Simulation summary

[DFT-r2SCAN] amorphous In-Ga-O with In:Ga = 2:1, In atom (bonded to 6 O; to 5 O without the defect; 2.80 Å from the defect) at interstitial H (charge -1; as a hydroxyl; nearest metals Ga at 2.5 Å, In at 2.7 Å, In at 2.8 Å, In at 3.0 Å and In at 3.1 Å) (remark: not checked against measurements; a learned potential made the glass; it may ionize in a larger cell; metals trap two of the electrons, and in HSE06 such forms are almost never as stable as charge +1; includes a lasting rearrangement of the glass; without the cell's charged background, about 0.2 eV higher per unit of positive charge; with the core hole its sign may differ): initial-state In 1s core-level binding energy shift relative to the In average in the defect-free film = -0.10 eV, initial-state In 1s core-level binding energy shift relative to the same atom in the defect-free structure = -0.01 eV
[DFT-r2SCAN] amorphous indium gallium zinc oxide with an atomic ratio of In:Ga:Zn = 3:2:1, In atom (bonded to 5 O; 3.47 Å from the defect) at interstitial H (charge +1; as a hydroxyl; nearest metals Ga at 2.2 Å, Ga at 2.4 Å, Zn at 2.5 Å, In at 3.0 Å and In at 3.0 Å) (remark: not checked against measurements; a learned potential made the glass; without the cell's charged background, about 0.2 eV higher per unit of positive charge; with the core hole its sign may differ): initial-state In 1s core-level binding energy shift relative to the In average in the defect-free film = 0.32 eV, initial-state In 1s core-level binding energy shift relative to the same atom in the defect-free structure = 0.05 eV